Calculated properties

With r²SCAN+rVV10, we obtain for monoclinic Ce1 Rb3 Se6 Th2 [C2/m] a magnetisation of 0.056 T and a spin polarisation at Fermi level of 37 %.

With r2SCAN, we obtain for monoclinic Nb3 Zr4 [P2_1/m] a reflectance (450 nm) of 51 %, a reflectance (550 nm) of 52 %, a reflectance (633 nm) of 60 % and a reflectance (650 nm) of 62 %.

With r2SCAN, we obtain for LaCuAlSi2 [I-4m2] a field gradient Vzz (La) of 5.23 ×10²¹ V/m², a field gradient's asymmetry (La) of 0.00, a quadrupole coupling size (La) of 26.1 MHz, a highest NQR line (La) of 5.59 MHz, a field gradient Vzz (Cu) of -1.98 ×10²¹ V/m² and a field gradient's asymmetry (Cu) of 0.00.

With r²SCAN+U, we obtain for monoclinic Fe1 O6 P2 Tl2 [C2/m] an electron effective mass of 3.30 m_e.

With r2SCAN, we obtain for monoclinic N2 V1 Zr2 [C2/m] a mean Bader charge (Zr) of 1.67 e, a mean Bader charge (V) of 0.46 e and a mean Bader charge (N) of -1.90 e.

With r2SCAN, we obtain for trigonal As2 Hf3 Sb2 Ti1 [P3m1] a reflectance (450 nm) of 46 %, a reflectance (550 nm) of 46 %, a reflectance (633 nm) of 46 % and a reflectance (650 nm) of 46 %.

With r2SCAN, we obtain for monoclinic Ca3 Pd7 Sb4 [C2/m] a states at the Fermi level per eV per atom of its element (Ca 3d) of 0.24, a states at the Fermi level per eV per atom of its element (Pd 4d) of 0.27, a states at the Fermi level per eV per atom of its element (Sb 5s) of 0.033 and a states at the Fermi level per eV per atom of its element (Sb 5p) of 0.54.

Calculations on RhIrGe2 [P21/m] with r2SCAN yield a formation energy of -0.45 eV/atom.

With r2SCAN, we obtain for tetragonal Cu1 La2 Rh4 Sn3 [P-4m2] an electrons per atom (filled shells, La 5d) of 2.0, a band centre from the Fermi level (filled shells, La 5d) of -2.45 eV, an electrons per atom (filled shells, La 4f) of 0.2, a band centre from the Fermi level (filled shells, La 4f) of -1.72 eV, an electrons per atom (filled shells, Rh 4d) of 8.5 and a band centre from the Fermi level (filled shells, Rh 4d) of -2.36 eV.

Calculations on tetragonal Sb2 Sc2 Y1 Zr1 [I4mm] with r2SCAN yield a unscreened plasma energy of free electrons of 2.56 eV, a least unscreened plasma energy over polarisations of 1.67 eV, a lowest plasmon of 15.43 eV, a sunlight absorbed by an opaque piece of 54 %, a daylight through a 10 nm film of 37 % and a width of hyperbolic range of 0.00 eV.

With r2SCAN, we obtain for orthorhombic Al9 Co3 Sc2 [Cmcm] a states at the Fermi level per eV per atom of its element (Sc 3d) of 0.69, a states at the Fermi level per eV per atom of its element (Co 3d) of 0.63 and a states at the Fermi level per eV per atom of its element (Al 3p) of 0.21.

Calculations on tetragonal Au12 Sr1 [I4/mmm] with r2SCAN yield a resistivity times mean free path along worst axis of 20.1 ×10⁻¹⁶ Ω m².

With r2SCAN, we obtain for orthorhombic Ba1 Cu1 In4 [Pmma] a unscreened plasma energy of free electrons of 4.31 eV, a least unscreened plasma energy over polarisations of 2.92 eV, a lowest plasmon of 10.61 eV, a plasmonic quality −ε1/ε2 at 633 nm of 0.21, a sunlight absorbed by an opaque piece of 32 % and a daylight through a 10 nm film of 14 %.

Calculations on NaAlH4 [Cmcm] with r²SCAN+SOC yield a valence spin splitting of 0.00 meV, a valence spin splitting coefficient α of 0.00 eV Å, a conduction spin splitting of 0.00 meV and a conduction spin splitting coefficient α of 0.00 eV Å.

Calculations on Mg2Ag4ZnGa2 [C2/m] with r2SCAN yield a unscreened plasma energy of free electrons of 6.61 eV, a least unscreened plasma energy over polarisations of 6.21 eV, a lowest plasmon of 10.48 eV, a plasmonic quality −ε1/ε2 at 633 nm of 1.4, a sunlight absorbed by an opaque piece of 19 % and a daylight through a 10 nm film of 22 %.

Calculations on orthorhombic As1 Sc2 Si1 [Cmcm] with r2SCAN yield an electrons per atom (filled shells, Sc 3d) of 1.9, a band centre from the Fermi level (filled shells, Sc 3d) of -2.28 eV, an electrons per atom (filled shells, Si 3p) of 3.1, a band centre from the Fermi level (filled shells, Si 3p) of -3.24 eV, an electrons per atom (filled shells, As 4s) of 1.6 and a band centre from the Fermi level (filled shells, As 4s) of -10.94 eV.

With r²SCAN+rVV10, we obtain for Cs4CdSb2 [R-3m] an electrons per atom (filled shells, Cs 5p) of 6.0, a band centre from the valence band top (filled shells, Cs 5p) of -9.56 eV, an electrons per atom (filled shells, Cd 4d) of 10, a band centre from the valence band top (filled shells, Cd 4d) of -8.68 eV, an electrons per atom (filled shells, Sb 5s) of 1.8 and a band centre from the valence band top (filled shells, Sb 5s) of -7.73 eV.

Calculations on rhombohedral Fe1 K2 O6 Te1 [R-3m] with r²SCAN+U yield a magnetic moment of 0.00 μB/atom.

Calculations on monoclinic B2 Ba2 O5 [P2_1/c] with r2SCAN yield an electron density of states mass of 0.57 m_e, an effective density of conduction states at 300 K of 1.1e+19 per cm³, a distance to the next conduction band of 0.54 eV, a hole mass of 10 m_e, a hole density of states mass of 12 m_e and an effective density of valence states at 300 K of 1e+21 per cm³.

With r²SCAN+rVV10, we obtain for monoclinic K3 Np2 S6 Y1 [C2/m] an effective density of valence states at 300 K of 4.8e+19 per cm³, a distance to the next valence band of its spin of 0.00 eV and a distance to the valence top of the other spin of 2.14 eV.

With r2SCAN, we obtain for orthorhombic Fe2 Ni1 [Cmcm] a states at the Fermi level of 0.41 per eV per atom.

Calculations on orthorhombic Ag1 Rh1 Sc3 [Cmcm] with r2SCAN yield a field gradient Vzz (Rh) of -0.92 ×10²¹ V/m², a field gradient's asymmetry (Rh) of 0.00, a field gradient Vzz (Ag) of -2.63 ×10²¹ V/m² and a field gradient's asymmetry (Ag) of 0.00.

Calculations on rhombohedral Am1 Cl6 Na3 [R3] with r²SCAN+rVV10 yield a nearest neighbours (Am–Cl) of 2.71 Å and a nearest neighbours (Na–Cl) of 2.73 Å.

With HSE06, we obtain for monoclinic F3 N2 P1 Sr6 [C2/m] a computed band gap of 1.96 eV.

With r2SCAN, we obtain for YFe2Si3 [Cmcm] a formation energy of -0.46 eV/atom.

With r2SCAN, we obtain for tetragonal O1 P1 Y1 Zn1 [P4/nmm] an elastic constant (C11) of 209 GPa, an elastic constant (C12) of 42.1 GPa, an elastic constant (C13) of 44.4 GPa, an elastic constant (C33) of 130 GPa, an elastic constant (C44) of 20.3 GPa and an elastic constant (C66) of 49.9 GPa.

With r²SCAN+rVV10, we obtain for RbGdMgTe3 [Cmcm] an electron density of states mass of 19 m_e, an effective density of conduction states at 300 K of 2e+21 per cm³, a distance to the next conduction band of its spin of 0.00 eV, a hole mass of 0.68 m_e, a hole density of states mass of 1.1 m_e and an effective density of valence states at 300 K of 2.8e+19 per cm³.

With r2SCAN, we obtain for trigonal Ga1 In6 Mg10 [P-31m] an absorption of a small sphere in water (400 to 700 nm) of 7.8 μm²/μm³ and an absorption of a small sphere in water (700 to 1350 nm) of 1.8 μm²/μm³.

With r2SCAN, we obtain for cubic Ba2 Nb1 O6 Ru1 [Fm-3m] a magnetic moment of 0.10 μB/atom.

With r2SCAN, we obtain for monoclinic Al4 Hf3 Ti2 [C2/m] a permittivity at 633 nm (ε1) of 4.5 and a permittivity at 633 nm (ε2) of 22.

Calculations on La3MnC3 [Cmcm] with r2SCAN yield a field gradient Vzz (Mn) of 6.53 ×10²¹ V/m², a field gradient's asymmetry (Mn) of 0.69, a quadrupole coupling size (Mn) of 52.1 MHz and a highest NQR line (Mn) of 14.5 MHz.

Calculations on monoclinic Na3 Np2 S6 Sc1 [C2/m] with r2SCAN yield a field gradient Vzz (Sc) of -0.24 ×10²¹ V/m², a field gradient's asymmetry (Sc) of 0.10, a quadrupole coupling size (Sc) of 1.30 MHz and a highest NQR line (Sc) of 0.279 MHz.